DFT results

crystal; space group; system; method; remark; net spin moment (charge +5) [μB]
monoclinic HfO2; P21/c; C on O's site next to interstitial Cu; HSE06; "C_O–Cu_i(+5) may not be converged; a level of C_O–Cu_i may be missing"; 0